DFT results

An N atom (bonded to 5 Ti at 2.06 to 2.10 Å; 3.0 Å from the defect's centre; 4.3 Å into the electrode from the electrode's other outer plane) at an N vacancy (4.3 Å into the electrode from the electrode's outer plane) in a stack of amorphous HfO2 between TiN(001) electrodes with 5.2 more O per nm² was studied in PBEsol ΔSCF on r2SCAN geometries (remark: atoms' shifts narrowly missed their lab check; one small model of the interface; the stack has a lower, rebuilt form; includes a wider rearrangement of the stack), where its N 1s core-level shift relative to the same atom in the defect-free structure equals -0.65 eV, its initial-state part of the defect-induced N 1s BE shift (same atom, with vs. without the defect) equals -0.54 eV and its core-hole screening contribution to the N 1s shift with respect to the same atom in the absence of the defect equals -0.11 eV.